First-principles data

Crystal, Symmetry, Case, Theory, Remark, Result
beta-silicon carbide, -, "point defect Sc_Si, 3C polytype, charge 0, spin 1/2, about C3v symmetry", DD-PBE0 on HSE06 geometries, -, total carbon spin population 0.85 electrons; total scandium spin population 0.11 electrons; total silicon spin population 0.04 electrons
HfO2, Pca21, "C on O's site next to Zr on Hf's site, charge +1, spin 1/2, on the O site with 4 Hf at a mean 2.18 Å, about C1 symmetry", PBEsol on HSE06 geometries, the electron may be partly the host's own, total carbon spin population 0.58 electrons; total hafnium spin population 0.12 electrons; total oxygen spin population 0.29 electrons; total zirconium spin population 0.00 electrons
C, Fd-3m, "Ru on C's site, charge -1, spin 1/2, about C3v symmetry", HSE06 hybrid DFT, -, total carbon spin population 0.68 electrons; total ruthenium spin population 0.32 electrons
β-silicon nitride, "P6_3/m, #176", "(C_Si–Ti_Si) defect complex, charge +1, spin 1/2, about C1 symmetry", HSE06 hybrid DFT, -, total carbon spin population 0.00 electrons; total nitrogen spin population 0.98 electrons; total silicon spin population 0.02 electrons; total titanium spin population 0.00 electrons